Formula; Symmetry; Case; Theory; Remark; Surface formation energy [J/m2]
monoclinic Zn2I5Cl; C2, No. 5; (11-1) face; r2SCAN meta-GGA; -; 0.12
soda niter (sodium nitrate); -; (01-18) face; r2SCAN meta-GGA; -; 0.29
trigonal Hg9Al2Ge4F24; P-3, No. 147; (0001) face; r²SCAN+rVV10; -; 0.35
monoclinic Zn2PdAuO4; P2/m, No. 10; (10-2) face; r2SCAN meta-GGA; may be polar; 1.05
TiAuIn; F-43m; (311) surface; r2SCAN meta-GGA; may be polar; 1.54
tetragonal Si3As4; I-42m, No. 121; (101) face; r²SCAN+rVV10; -; 1.00
monoclinic AgCu2Sc3Se6; P2/m, No. 10; (103) face; r2SCAN meta-GGA; -; 0.45
triclinic Na5Mn2AlF12; P-1, No. 2; (101) face; r²SCAN+U; -; 0.54